Computed values

| formula | space group | system | theory | remark | result |
|---|---|---|---|---|---|
| AlNi | R-3m | - | PBEsol | - | electronic density of states near the Fermi level (within about 0.4 eV) 0.503 states/eV per atom |
| AsNbSi | P4/nmm, tetragonal | $\mathrm{v_{Nb}}^{0}$ center, supercell size: 24 atoms | LAK | - | electronic density of states near the Fermi level (within about 0.4 eV) 0.240 states/eV per atom |
| C15 ZrMo2 | Fd-3m | V substituting for Mo, 1 in 16 | PBEsol | - | electronic density of states near the Fermi level (within about 0.4 eV) 0.647 states/eV per atom |
| Co$_{3}$Ge$_{2}$SiTi$_{3}$ | P3, trigonal | $\mathrm{v_{Ge}}^{0}$ center (next to 6 Co and 3 Ti), supercell size: 27 atoms | r2SCAN | - | electronic density of states near the Fermi level (within about 0.4 eV) 0.723 states/eV per atom |
| 3C-Ag | - | - | r2SCAN | doubtful: the k-mesh, or the interpolation on it, may be too coarse | electronic density of states near the Fermi level (within about 0.4 eV) 0.296 states/eV per atom |
| Ge$_{3}$Si$_{2}$Sn | P3m1, trigonal | $\mathrm{P_{Ge}}$ center (next to 3 Si and 1 Sn), x_P = 8.33% | WC | doubtful: the average over energy may be far from the value at the Fermi level itself, and can even change the other way | electronic density of states near the Fermi level (within about 0.4 eV) 0.177 states/eV per atom |
| Mo$_{2}$NiPt$_{4}$Si$_{5}$ | Pm, monoclinic | $\mathrm{Sb_{Si}}$ center (site 5 of 5), 1 out of 10 | r2SCAN | - | electronic density of states near the Fermi level (within about 0.4 eV) 0.418 states/eV per atom |
| orthorhombic NiSiTi | - | $\mathrm{Al_{Si}}$ center, 1 out of 8 | PBEsol | - | electronic density of states near the Fermi level (within about 0.4 eV) 0.592 states/eV per atom |
| C$_{2}$TaZr | Pmm2, orthorhombic | $\mathrm{Ta_{Zr}}^{0}$ center (site 1 of 3), supercell size: 24 atoms | PBEsol | - | electronic density of states near the Fermi level (within about 0.4 eV) 0.285 states/eV per atom |
| C14 Be2Mo | P63/mmc | - | PBE | - | electronic density of states near the Fermi level (within about 0.4 eV) 0.296 states/eV per atom |
| ordered Ta$_{0.5}$Nb$_{1.5}$PN | Pm, monoclinic | - | revTPSS | - | electronic density of states near the Fermi level (within about 0.4 eV) 0.408 states/eV per atom |
| Be$_{4}$GaRe | F$\bar{4}$3m, cubic | - | PBEsol | - | electronic density of states near the Fermi level (within about 0.4 eV) 0.480 states/eV per atom |
| Mn$_{6}$Ni$_{16}$P$_{7}$ | Fm$\bar{3}$m, cubic | $\mathrm{C_{P}}$ center (site 1 of 2), 1 out of 7 | PBEsol | - | electronic density of states near the Fermi level (within about 0.4 eV) 0.561 states/eV per atom; spin polarization near the Fermi level -9.14 %; net spin magnetisation per cell 22.92 μB; largest on-site spin moment 3.370 μB |
| S$_{3}$Se$_{3}$Sn$_{2}$Ta | - | free-standing 2D crystal | r2SCAN | - | electronic density of states near the Fermi level (within about 0.4 eV) 0.224 states/eV per atom |
| As$_{2}$Mn$_{2}$Sr | P$\bar{3}$m1, trigonal | $\mathrm{Mn_{As}}^{0}$ center, supercell size: 30 atoms | PBEsol | not the ground state; doubtful | electronic density of states near the Fermi level (within about 0.4 eV) 0.826 states/eV per atom; spin polarization near the Fermi level -12.27 %; net spin magnetisation per cell 25.04 μB; largest on-site spin moment 2.746 μB |
| Se$_{4}$SnTi | P$\bar{3}$m1, trigonal | $\mathrm{Bi_{Se}}$ center (next to 3 Sn), x_Bi = 6.25% | LDA | - | electronic density of states near the Fermi level (within about 0.4 eV) 0.353 states/eV per atom |
| GaIrLi$_{2}$ | F$\bar{4}$3m, cubic | - | r2SCAN+rVV10 | - | electronic density of states near the Fermi level (within about 0.4 eV) 0.273 states/eV per atom |
| PdAu | R-3m | Ag substituting for Au, under +0.8% of biaxial strain in the (0001) plane ({111} on the underlying cubic axes), 25% Ag | PBEsol | doubtful | electronic density of states near the Fermi level (within about 0.4 eV) 0.599 states/eV per atom |
| C54 Si$_{2}$Ti | Fddd, orthorhombic | - | PBEsol | - | electronic density of states near the Fermi level (within about 0.4 eV) 0.358 states/eV per atom |
| In2S2Se | Cc | - | PBEsol | doubtful | electronic density of states near the Fermi level (within about 0.4 eV) 0.018 states/eV per atom |
| MoNbS$_{4}$ | P$\bar{6}$m2, hexagonal | $\mathrm{v_{Mo}}^{0}$ center, supercell size: 24 atoms | r2SCAN+rVV10 | - | electronic density of states near the Fermi level (within about 0.4 eV) 0.677 states/eV per atom |
| PdZnAl6 | Pmmm | - | PBEsol | - | electronic density of states near the Fermi level (within about 0.4 eV) 0.345 states/eV per atom |
| Cr4GaAlC2 | P-6m2 | P substituting for C, 12.5% P | PBE | doubtful | electronic density of states near the Fermi level (within about 0.4 eV) 0.850 states/eV per atom; spin polarization near the Fermi level -0.80 %; net spin magnetisation per cell 0.252 μB; largest on-site spin moment 1.285 μB |
| epsilon-OTi | - | - | PBE | - | electronic density of states near the Fermi level (within about 0.4 eV) 0.202 states/eV per atom |
| TaWS4 | Pmma | - | r2SCAN+SOC | - | electronic density of states near the Fermi level (within about 0.4 eV) 0.365 states/eV per atom |
| Ru3Ir5 | Amm2 | - | PBEsol | - | electronic density of states near the Fermi level (within about 0.4 eV) 0.993 states/eV per atom |
| C$_{2}$VZr | P4/mmm, tetragonal | with +1.5% equibiaxial strain applied parallel to (001) | PBE | - | electronic density of states near the Fermi level (within about 0.4 eV) 0.457 states/eV per atom |
| Hf3TiN4 | Pm-3m | - | PBEsol | - | electronic density of states near the Fermi level (within about 0.4 eV) 0.363 states/eV per atom |
| CNTi$_{2}$ | R$\bar{3}$m, rhombohedral | $\mathrm{v_{N}}^{0}$ center, supercell size: 28 atoms | PBE | - | electronic density of states near the Fermi level (within about 0.4 eV) 0.294 states/eV per atom |
| Hf5MnAs4 | C2/m | - | PBE | - | electronic density of states near the Fermi level (within about 0.4 eV) 0.525 states/eV per atom; spin polarization near the Fermi level 10.11 %; largest on-site spin moment 1.841 μB |
| Cu$_{2}$Sb | P4/nmm, tetragonal | $\mathrm{v_{Cu}}^{0}$ center (9-fold site), supercell size: 24 atoms | PBE+D3(BJ) | - | electronic density of states near the Fermi level (within about 0.4 eV) 0.328 states/eV per atom |
| AlCTaTi | P6$_{3}$mc, hexagonal | $\mathrm{Ta_{Ti}}^{0}$ center, supercell size: 32 atoms | r2SCAN+D3(BJ)-ATM | - | electronic density of states near the Fermi level (within about 0.4 eV) 0.314 states/eV per atom |